DFT results

With DFT (LDA), we obtain for triclinic MgZnCd3Te5 (P1) (remark: doubtful: it includes the strain energy of another functional's geometry) a mixing enthalpy with respect to I-4 MgZn4Te5 and I-4 MgCd4Te5 of 0.911 meV atom⁻¹.